Simulation summary

formula; symmetry; system; theory; remark; result
tetragonal MnPd2Au; P4/mmm; neutral vacancy on the Pd sublattice (VPd), 32-atom cell, from the pure elements; r²SCAN+rVV10; doubtful: it includes the strain energy of another functional's geometry; formation enthalpy 1.62 eV
Ti2PdIn; P4/mmm; Co substituting for Pd, 1 in 8; r²SCAN; -; "density of states N(E) averaged over approximately E_F ± 0.4 eV 0.783 states/eV per atom; spin polarization P close to the Fermi level -3.83 %; total spin moment per cell 0.639 μB; largest on-site spin moment 1.538 μB"
monoclinic VInF3(1 1 0); C2/m; 11.1 Å film; r²SCAN+D3(BJ)-ATM; doubtful: it includes the strain energy of another functional's geometry; E_surf 0.43 J/m2
monoclinic Co2Ag3Al3(0 1 0); Cm; 7.2 Å film; PBEsol; -; E_surf 1.70 J/m2
tetragonal V4MoIr5(1 0 1); P4/mmm; 10.8 Å film; r²SCAN; doubtful: the cells may differ in a second way, such as a distortion that only some of them made, so their differences needn't come from the stated change; E_surf 2.94 J/m2
Fe2Pt2Ni5; -; (100)-oriented film, about 12 Å thick (on the ordered crystal's own axes); BEEF-vdW; -; calculated E_gap 0.00 eV
La5NS4; I4/mmm; -; WC; -; density of states N(E) averaged over approximately E_F ± 0.2 eV 0.454 states/eV per atom
tetragonal TaPt12Al3; P4/mmm; neutral B at an interstitial site (B(i)), 32-atom cell, from the pure elements; r²SCAN; -; formation enthalpy 1.49 eV
Pb2TiNbO6; P4/mmm; Hf substituting for Ti, 1 in 4; PBEsol+DMFT; -; "largest paramagnetic-state d-shell local moment at long times 0.226 μB; largest instantaneous d-shell magnetic moment 1.475 μB"
rhombohedral SrNiAl2; R-3m; -; MACE-MPA-0 (machine-learned potential); without LO-TO splitting; highest-frequency Γ mode without LO–TO splitting 334 1/cm
tetragonal V6MoFe; P4/mmm; neutral vacancy on the Mo sublattice (v(Mo)), 32-atom cell; r²SCAN; -; "average outward displacement of the defect's nearest neighbors -0.112 Å; maximum change in position of a host atom 0.112 Å"
monoclinic Y2Hf2N3; C2/m; -; HSE06; -; calculated E_gap 0.00 eV
monoclinic MgPt5Pd2; C2/m; Ag atom occupying a Pd lattice site (AgPd), 1 in 8; r²SCAN; -; ΔE_sub 0.18 eV
tetragonal PdCu2Au4; P4/mmm; -; optPBE-vdW; -; density of states N(E) averaged over approximately E_F ± 0.4 eV 0.286 states/eV per atom
Pt16GaCu15; R-3m; -; r²SCAN; -; density of states N(E) averaged over approximately E_F ± 0.4 eV 0.469 states/eV per atom
Pd4Ni2Ge2Si; Amm2; -; PBEsol; -; Debye temperature derived from elastic moduli 347.4 K
CuRh2Sn2; Pmma; neutral Cu-on-Rh antisite (11-fold site), 30-atom cell; HSE06; -; density of states N(E) averaged over approximately E_F ± 0.4 eV 0.322 states/eV per atom
In3BiTe4; I4/mmm; -; PET-MAD-S 1.6 (machine-learned potential); -; volume per atom 31.7 Å³ per atom
rhombohedral Ba2Pt(11-20); R-3m; 9.0 Å film; PBEsol; -; E_surf 0.55 J/m2
InAl4Sb5; I-4; (100) surface, 4.9 Å film; PBEsol; -; calculated E_gap 0.00 eV
Ba2SnBiO6; Fm-3m; Pb substituting for Bi, 1 in 4; r²SCAN; -; ΔE_sub 0.11 eV
tetragonal Ba2GaNbO6; P4/mmm; neutral vacancy on the Ba sublattice (VBa), 30-atom cell; r²SCAN+D3(BJ)-ATM; -; "total spin moment per cell 2 μB; largest on-site spin moment 0.334 μB"
monoclinic VMo4(0 1 0); C2/m; 8.7 Å film; HSEsol+SOC; doubtful: it includes the strain energy of another functional's geometry; E_surf 3.45 J/m2
Pt3Ga; I4/mcm; (101) surface, 6.7 Å film; HSE06; -; calculated E_gap 0.00 eV
orthorhombic TiVN; Cmmm; -; mBEEF; doubtful: it includes the strain energy of another functional's geometry; ΔH_mix relative to Ti2N (P42/mnm) and V2N (P42/mnm) -0.763 meV/atom
tetragonal Sr2Ir3AgGa4; P-4m2; neutral vacancy on the Ir sublattice (VIr) (4-fold site), 30-atom cell, from the pure elements; r²SCAN; -; formation enthalpy 1.15 eV
trigonal KLiMnCl6; P312; -; PBEsol+U; -; calculated energy separation between the highest filled and lowest empty states 1.145 eV
Zr2CuP; Amm2; neutral Zr-on-Cu antisite, 28-atom cell; r²SCAN+D3(BJ)-ATM; -; density of states N(E) averaged over approximately E_F ± 0.4 eV 0.557 states/eV per atom
tetragonal Y4SiGeS2; I-4m2; P atom occupying a Ge lattice site (PGe), 1 in 4; PBEsol; -; ΔE_sub -1.81 eV
V3Mo4; R-3; Hf substituting for Mo (next to 2 Mo and 6 V), 1 in 16; PET-OMAD-S (machine-learned potential); -; ΔE_sub 0.52 eV
monoclinic Ga2SeTe2(0 1 0); Cc; 14.0 Å film; LDA; -; E_vac − E_VBM 5.40 eV
tetragonal Ca2Ir4ZnSi3; P-4m2; As atom occupying a Si lattice site (AsSi) (4-fold site), 1 in 9; PBEsol; -; ΔE_sub 0.54 eV